Computed values

- MgZnS2 in I-42d: DFT-HSE06 net magnetic moment μ 0.00 Bohr magnetons per atom
- Er2ZnGe3 in #62: DFT-r2SCAN (remark: 4f moments left out) net magnetic moment μ 0.00 Bohr magnetons per atom
- Fe5Co6Al in I4/mmm: DFT-r2SCAN net magnetic moment μ 2.07 Bohr magnetons per atom
- Li4Ni3Ti5O16 in #8: r²SCAN+U (remark: the magnetic order is undecided) net magnetic moment μ 0.14 Bohr magnetons per atom